Calculated properties

Task: estimate the transition-state theory on rev-vdW-DF2//r2SCAN+rVV10 result for the etch step CH3Cl(g) → CH3 (on 1 O) + Cl (on 2 Zn) (CH3Cl breaking its C-Cl bond) on bare (10-10)-oriented wurtzite ZnO surface (simulation cell of 1.34 nm²) (remark: not checked against measurements).
Answer: log base 10 of the number of barrier crossings per second per open site from the gas at 25 °C and 1 Torr -7.3, log base 10 of the number of barrier crossings per second per open site from the gas at 250 °C and 1 Torr -3.3, log base 10 of the number of barrier crossings per second per open site from the gas at 600 °C and 1 Torr -0.9, log10 of the rate constant in s⁻¹ for passage from the adsorbed state through the TS at 25 °C -7.3, log10 of the rate constant in s⁻¹ for passage from the adsorbed state through the TS at 250 °C 1.0 and log10 of the rate constant in s⁻¹ for passage from the adsorbed state through the TS at 600 °C 5.5

Task: estimate the scalar-relativistic r2SCAN result for the Cl–Ar pair (neutral atoms, isolated) (lowest electronic state found, interaction energy divided by the bare nuclear Coulomb repulsion) (remark: not checked against measurements).
Answer: screening function χ at an internuclear separation of 1.6 Å 0.00329, screening function χ at an internuclear separation of 1.8 Å 0.00181, screening function χ at an internuclear separation of 2 Å 0.000933, screening function χ at an internuclear separation of 2.2 Å 0.000439, screening function χ at an internuclear separation of 2.4 Å 0.000181 and screening function χ at an internuclear separation of 2.6 Å 5.54e-05

Task: estimate the LC-ωPBE-D3(BJ)/SMD//B3LYP-D4 result for the aqueous cleavage of the Si-O bond of Si(CH3)(OH)2-OSi(OH)3 (a cluster model of a low-k organosilicate) by HF with H3O⁺ (3 further explicit waters, etchant at 1 mol/L, its parts already together, associative path) (remark: this method missed its lab check).
Answer: ΔG‡ at 25 °C (maximum rise in G from the reactants or any prior minimum) 60.6 kJ mol⁻¹ and common logarithm of the transition-state theory (TST) rate per bond per second with 1 molar pre-associated etchant at 25 °C 2.2

Task: estimate the a collision-limit estimate on ωB97M(2)//PBE0-D3(BJ) result for the gas-phase reaction AlH2Me → AlHMe + H (remark: not checked against measurements).
Answer: log10 k_∞ (s⁻¹), upper bound, 200 °C -22.4, log10 k_∞ (s⁻¹), upper bound, 300 °C -15.5 and log10 k_∞ (s⁻¹), upper bound, 400 °C -10.6

Task: estimate the optB88-vdW//rev-vdW-DF2 result for Mo(NO)(a) → Mo(a) + NO(a) on the (321) face of molybdenum (remark: the same calculation in rev-vdW-DF2 missed its lab check; a ligand is bound by another atom than usual).
Answer: activation energy from the adsorbed reactant 0.62 eV

Q: What does r2SCAN+rVV10 give for B2H6 on the TiN(111) surface with a full monolayer of O substituting for the next N layer (intact molecule, surface coverage 1.08 nm^-2) (remark: an idealized termination)?
A: The net QTAIM charge of the adsorbate is 0.01 e and the Δφ upon adsorption is 0.00 eV.

Task: estimate the r2SCAN+rVV10 result for the etch step *Ga + *OH + HF(g) → *Ga-F + H2O(g) (HF turning OH into H2O) on hydroxylated β-Ga2O3(010), with 5.8 terminal OH and 5.8 bridging OH per nm² (1.37 nm² cell) (remark: not checked against measurements).
Answer: binding energy of the reactant to the surface (negative if bound) -0.89 eV, ΔE_rxn with reactants and products at infinite separation -0.05 eV, energy of the separated products relative to the separated reactants for the best site found -0.42 eV and ΔE_rxn from isolated reactants to adsorbed products (before desorption) -1.25 eV

Q: What does LAK on r2SCAN geometries give for a Ga atom (neighbours O at 1.84, 1.85, 1.86 and 1.89 Å; nearest metal Ga at 3.28 Å; 3.02 Å from the defect) at interstitial H (charge 0; as unbonded H; nearest metals Ga at 2.2 Å, Ga at 2.9 Å, Ga at 3.0 Å, Ga at 3.1 Å and Ga at 3.1 Å) in amorphous In-Ga mixed oxide with a molar In-to-Ga ratio of 1:5 (remark: a learned potential made the glass; the isotropic part lacks core polarization; this form is never the stable one in HSE06)?
A: The ⁶⁹Ga isotropic hyperfine coupling constant is -12.1 MHz, the gallium-69 principal hyperfine value of least magnitude is -11.5 MHz, the intermediate-magnitude ⁶⁹Ga A-tensor principal component is -12.3 MHz and the largest-magnitude principal value of the ⁶⁹Ga hyperfine tensor is -12.4 MHz.

Task: estimate the r2SCAN with semicore states result for an O atom (bonded to 2 In, 1 Ga and 1 Zn at 1.89 to 2.37 Å) in In-Ga-Zn oxide (amorphous, 4:1:1 metal atomic ratio) (sample 2, generated by quenching, no defect introduced) (remark: such values missed their lab check; a learned potential made the glass).
Answer: nuclear quadrupole coupling constant C_Q of ¹⁷O 1.00 MHz

Task: estimate the RPBE + dilute-defect thermodynamics with r2SCAN vibrations result for Mo vacancy in Al8Mo3 (C2/m) (site of multiplicity 4 and symmetry m, cell with β = 101°) (remark: the same calculation in r2SCAN missed its lab check on diffusion in compounds).
Answer: log10 of the equilibrium defect concentration per lattice site at 400 °C in the stoichiometric crystal -13.7, log10 of the equilibrium defect site fraction (per lattice site) at 400 °C, 0.2 at.% Al excess -6.6 and log10 of the equilibrium defect site fraction (per lattice site) at 400 °C, 0.2 at.% Mo excess -20.0

Q: What does r2SCAN+rVV10 give for polar o-ZrO2 with 6.25% of the cations replaced by Cr and 1.56% of the O sites left vacant as compensation (no applied stress, one SQS realization with cell contents Zr30Cr2O63)?
A: The volume per cation is 33.66 Å3, the d_polar, anion average, referenced to fluorite sites is 0.261 Å and the N↑ − N↓ spin moment per cell, starting from parallel spins is 6 μB.

Q: What does transition-state theory on optB88-vdW//r2SCAN+rVV10 give for the reaction ethanedithiol → C2H5S2* + H* (by C-H scission; ethanedithiol = 1,2-ethanedithiol) on bare Ru(0001) surface (1.01 nm² supercell, gas pressure 10 Pa) (remark: r2SCAN+rVV10 missed its lab check on sticking probabilities; with estimated vibrations)?
A: The log10 of net reaction events per site per second at 150 °C, disregarding competing reactions is 4.4, the log10 of net reaction events per site per second at 250 °C, disregarding competing reactions is 4.4, the log10 of net reaction events per site per second at 350 °C, disregarding competing reactions is 4.3 and the log10 of net reaction events per site per second at 450 °C, disregarding competing reactions is 4.3.

Task: estimate the PBE0-D3(BJ) on r2SCAN+rVV10 geometries result for the reaction Si-CH3 + NH3 → Si-NH2 + CH4 of one molecule with one Si-CH3 bond in porous organosilicate glass (SiCOH) with two methyl groups to three Si (modelled as Si27C18O45H54) (at one 1.84 Å bond picked as typical, with the attacked Si bonded to 3 O and 1 C, and the leaving C to 3 H and 1 Si at angles of 109°, 111° and 112° to the bond) (remark: the glass is a bond-switching model).
Answer: theoretical Γ-point band gap of the cell before the molecule is introduced 7.70 eV, theoretical supercell band gap at Γ with the unreacted molecule nearby 6.83 eV, theoretical electronic gap of the cell at k = 0 in the transition state (TS) 5.52 eV and theoretical Γ–Γ gap of the periodic cell in the product configuration 6.96 eV

Task: estimate the LAK on r2SCAN geometries result for a Ga atom (bonded to 4 O; 3.71 Å from the defect) at interstitial H (charge -1; as a hydroxyl; nearest metals Ga at 2.4 Å, In at 2.5 Å, Ga at 2.8 Å, Ga at 2.9 Å and In at 3.0 Å) in In-Ga-Zn oxide (amorphous, 1:2:1 metal atomic ratio) (remark: such values missed their lab check; a learned potential made the glass; it may ionize in a larger cell; metals trap two of the electrons, and in HSE06 such forms are almost never as stable as charge +1; includes a lasting rearrangement of the glass).
Answer: ⁷¹Ga quadrupole coupling C_Q (eQV_zz/h) 18.4 MHz

Q: What does r2SCAN ΔSCF on r2SCAN+rVV10 geometries give for a surface O atom (bonded to H and 2 Al, and to Zr of the adsorbate; donating an H bond to O; 0.1 Å above the adsorbate-free surface's top heavy atom) beside intact adsorbed Zr(NMe2)4 on hydroxylated α-Al2O3(0001) surface with 15.3 bridging OH groups per nm² (adsorption density 0.73 nm⁻²) (remark: its lab check passed, but had no case like this)?
A: The O 1s core-level binding energy (CLBE, from the surface's pre-adsorption vacuum level, aligned to one measured peak) is 535.71 eV, the O 1s BE shift from the substrate signal is 1.47 eV, the O 1s CLS in the initial-state approximation, relative to the substrate peak is 1.21 eV and the ΔBE_final(O 1s) vs. substrate peak is 0.26 eV.

Q: What does DFT (PBEsol) give for interstitial Cl in C (Fd-3m) (charge +1) (remark: from a small supercell, whose images affect the defect strongly)?
A: The Cl–C distance to the 2 nearest C neighbors is 1.51 Å, the force constant k of the Cl–C stretch (2 nearest C atoms) is 53.5 eV/Å², the distance from Cl to each of its 3rd to 4th closest C neighbors is 1.87 Å and the radial force constant per pair for the 3rd to 4th shortest Cl–C distances is 15.3 eV/Å².

Task: estimate the DFT (PBEsol) result for wz-GaN:Ca,Zr with 16.7% Ca and 16.7% Zr as percentages of all cation sites (no applied stress, one SQS realization with cell contents Ga32Ca8Zr8N48) (remark: not checked against measurements).
Answer: longitudinal sound velocity v_33^D 6.45 km/s

Task: estimate the LAK on r2SCAN geometries result for the nearest metal to an H on metal at an O vacancy holding one H (charge +1) in amorphous In-Ga-Zn oxide (In:Ga:Zn = 5:1:6) (remark: such values missed their lab check; a learned potential made the glass).
Answer: average magnitude of C_Q(⁷¹Ga) over 4 such Ga sites 14.8 MHz, minimum absolute ⁷¹Ga quadrupolar coupling constant C_Q among 4 sites where that atom is Ga 13.4 MHz, absolute ⁷¹Ga C_Q (highest of 4 sites where that metal is Ga) 16.5 MHz and 1σ dispersion of the absolute quadrupole coupling constant C_Q of gallium-71 over 4 sites occupied by gallium 1.5 MHz

Q: What does LC-ωPBE-D3(BJ)/SMD//B3LYP-D4 with no outer waters give for the aqueous conversion of [Si(C6H4O2)2(OH)]⁻ (trigonal bipyramidal, singlet, ligand bound by 4 phenolic O) to [Si(C6H4O2)(C6H5O2)(OH)2]⁻ (trigonal bipyramidal, singlet, ligand bound by 3 phenolic O, protonated at phenolic O) (balanced by liquid water; ligand, in any protonation state: catecholate) (remark: not checked against measurements)?
A: The standard Gibbs free energy change at 25 °C is 31.6 kJ mol⁻¹.

Task: estimate the scalar-relativistic r2SCAN result for the C–W pair (neutral atoms, isolated) (lowest electronic state found, head-on collision, vs. center-of-mass energy) (remark: not checked against measurements).
Answer: minimum approach distance at an energy of 300 eV 0.639 Å, minimum approach distance at an energy of 1000 eV 0.4387 Å and minimum approach distance at an energy of 3000 eV 0.2916 Å

Task: estimate the dielectric-dependent range-separated hybrid r2SCAN result for Ge_W point defect in suspended monolayer 2H-WSe2.
Answer: highest stable charge state 1 e and q_min (stable charge states) -2 e

Task: estimate the DD-PBE0 result for F_O in amorphous In-Zn oxide (In:Zn = 1:1) (remark: a learned potential made the glass; not checked against measurements).
Answer: σ(ΔE_rxn) over sites for filling V_O from ½F2 (q = +2 → +1, E_F = E_C) 0.33 eV

Q: What does RPBE//rev-vdW-DF2 give for HN(CH3)2 adsorbed on the Al/Ir termination of IrAl(110) (remark: the same calculation in rev-vdW-DF2 missed its lab check)?
A: The adsorption energy, with more negative values meaning stronger binding is -0.46 eV and the energy of formation from CH4(g), NH3(g) and H2(g) is 1.73 eV.

Task: estimate the r2SCAN ΔSCF result for an O atom (bonded to 1 Si at 1.67 Å and 1 W at 1.91 Å with an angle of 103°; 2.1 Å into the amorphous SiO2 from the electrode's outer plane) in a stack of amorphous SiO2 sandwiched between W(110) electrodes with 1.8 additional O atoms/nm² (remark: atoms' shifts narrowly missed their lab check; one small model of the interface; the stack has a lower, rebuilt form; the oxide's binding energies are probably too high).
Answer: O 1s core-level binding energy referenced to E_F and calibrated against one experimental peak 530.08 eV

Q: What does r2SCAN+rVV10 give for the reaction Si-H + HF → Si-F + H2 of one molecule with one Si-H bond in silicon-rich a-SiN:H ([H] = 13 at.%, cell composition Si52N56H16) (at one 1.49 Å bond picked for a low product, with the attacked Si bonded to 1 H and 3 N, and the leaving H to 1 Si, at the transition state) (remark: the glass is a bond-switching model)?
A: The atoms-in-molecules (AIM) charge on the Si undergoing attack is 3.04 e, the Bader charge q(H) of the leaving atom is -0.35 e, the q_Bader(F of the molecule) is -0.80 e and the q_Bader(transferred H) is 0.30 e.

Q: What does DFT (PBEsol) give for germanium-doped ZrO2, antipolar orthorhombic phase (Pbca), dopant concentration 6.25% of cation sites (in-plane lattice fixed to the polar phase's (111) plane at 0% biaxial strain, most stable orientation of this phase, one Zr30Ge2O64 special quasirandom structure) (remark: not checked against measurements)?
A: The minimum pseudocubic lattice parameter is 5.018 Å, the b_pc (a_pc ≤ b_pc ≤ c_pc) is 5.067 Å and the largest of the three pseudocubic cell lengths is 5.246 Å.

Q: What does optB88-vdW//rev-vdW-DF2 give for the reaction CNH2* → CNH* + H* on Si-terminated NbSi2(10-12) (remark: not checked against measurements; the surface itself rearranges)?
A: The surface reaction energy ΔE, each adsorbate in its own cell is -0.46 eV.

Task: estimate the DFT-LDA result for wz-AlN:Ca,Ti with 25% Ca and 25% Ti as percentages of all cation sites (no applied stress, one SQS realization with cell contents Al24Ca12Ti12N48).
Answer: longitudinal sound velocity v_33^D 7.91 km/s

Q: What does transition-state theory on r2SCAN+rVV10 give for (dimethylamino)trimethylsilane adsorbed on Si0.5Ge0.5(100)-(2×1) with the dangling bond of each dimer atom saturated by one H (A = 1.22 nm² per cell) (remark: not checked against measurements; one random arrangement of the alloy)?
A: The log10 of the molecular desorption rate constant in s⁻¹ at 150 °C is 12.6.

Task: estimate the B3LYP-D4/C-PCM result for the oxidation of the Si–Si bond in the silicon cluster model Si(OH)F2-SiH3 by HO2⁻ in aqueous solution (reactants plus 3 explicit H2O, etchant conc. 1 M, multistep oxidative route) (remark: this method missed its lab check).
Answer: rise in G at 25 °C evaluated between the same two points as the ωB97M-V barrier 38.8 kJ mol⁻¹

Task: estimate the transition-state theory on r2SCAN+rVV10 result for (cyclopentadienyl)tris(dimethylamido)hafnium adsorbed on a full inhibitor layer of benzotriazole (bound by benzotriazole + NH2* → C6H4N3* + NH3; 3.4 per nm²), less one molecule per cell, on amorphous Si3N4 with 4.3 NH2 and 4.3 NH per nm² (1.16 nm² cell) (remark: not checked against measurements; one patch of a glass that a learned potential made; the slab has a lower form; with estimated vibrations).
Answer: k_B T² d ln k_des/dT for molecular desorption at 250 °C 0.88 eV, log₁₀ of the Arrhenius prefactor for desorption of the intact molecule, in s⁻¹, at 250 °C 19.1, log10 of the molecular desorption rate constant in s⁻¹ at 150 °C 8.6, log10 of the molecular desorption rate constant in s⁻¹ at 250 °C 10.6 and log10 of the molecular desorption rate constant in s⁻¹ at 350 °C 12.0

Q: What does RPBE//r2SCAN+rVV10 give for the reaction HF(g) → HF(surface, split or whole) on initially unpassivated, dimerized silicon (100) in the buckled p(2×2) structure, after taking up 3.4 HF per nm² by adsorption (surface area of 1.18 nm² per cell) (remark: r2SCAN+rVV10 missed its lab check on metals)?
A: The integral reaction energy at this coverage, averaged from zero coverage is -2.60 eV and the coverage-averaged reaction energy, 1.7 nm⁻² → this coverage is -2.63 eV.